Computed values

MgPd$_{4}$As$_{2}$ in No. 1, neutral vacant As site (site 2 of 4), pure-element reservoirs, 28-atom supercell; DFT (PBEsol); formation energy E$_{f}$ 1.5 eV
Ti$_{2}$Pd$_{2}$Au$_{2}$InAl in No. 115, neutral antisite In on the Al sublattice, pure-element reservoirs, 32-atom supercell; r2SCAN+SOC; formation energy E$_{f}$ 0.6 eV
InGa2Al2N5 in Imm2, neutral O interstitial, 30-atom cell, from the pure elements; DFT-LDA (remark: doubtful: it includes the strain energy of another functional's geometry); formation energy E$_{f}$ 0.6 eV
Ga$_{2}$AlSb$_{3}$ in No. 8, neutral vacant Sb site (next to 2 Al and 2 Ga), pure-element reservoirs, 36-atom supercell; HSE06 hybrid DFT (remark: doubtful: it includes the strain energy of another functional's geometry); formation energy E$_{f}$ 3.7 eV